compound	symmetry	method	remark	result
Ba2MnNbO6	I4/mmm	HSE06	-	calculated bandgap energy 2.5 eV
orthorhombic ordered CoBr1.5Cl0.5	No. 25	r²SCAN+U+rVV10	-	NN Co–Cl separation 2.29 Å; NN Co–Br separation 2.41 Å
C13H11N3O5	P21	r²SCAN+rVV10	-	me* (DOS) 21 m₀; effective conduction band density of states (300 K) 2.5e+21 cm⁻³; energy offset of the second conduction band from the first 0.00 eV; effective hole mass 27 m₀; density-of-states mass md* for holes 19 m₀; valence-band effective DOS at 300 K 2e+21 cm⁻³
monoclinic MgCoSi2O6	No. 15	r²SCAN+U	-	largest magnetic moment from the spin density integrated over an atomic sphere 2.62 Bohr magnetons
orthorhombic PdAu5In2	No. 55	r2SCAN	-	imaginary part of the dielectric constant due to interband transitions at 0.5 eV 59; imaginary part of the dielectric constant due to interband transitions at 0.75 eV 21; imaginary part of the dielectric constant due to interband transitions at 1 eV 11; imaginary part of the dielectric constant due to interband transitions at 1.25 eV 8.7; imaginary part of the dielectric constant due to interband transitions at 1.5 eV 9.6; imaginary part of the dielectric constant due to interband transitions at 2 eV 12
orthorhombic LaCo8P5	No. 59	r2SCAN	metallic, and in good metals electrons carry most of the heat	Pugh's ductility index (B/G) 1.80; compressional wave velocity 6.56 km s⁻¹; transverse sound velocity 3.71 km s⁻¹; Debye velocity 4.12 km s⁻¹; Debye temperature (ΘD) 532 K; minimal lattice thermal conductivity (k_min) 1.5 W/m·K
monoclinic Pd3Te2Se2	No. 12	r2SCAN	-	real part of the relative permittivity at 633 nm -15; imaginary part of the dielectric constant at a wavelength of 633 nm 18
triclinic C14H14N2O3	No. 2	r²SCAN+rVV10	-	hull distance 192 meV/atom; energy of cohesion 5.02 eV per atom; ρ_calc 1.51 g/cm^3